DFT results

We ran r2SCAN on SrAs$_2$O$_6$ (space group P$\bar{3}$1m) and found that its B$_0$ is 126 GPa.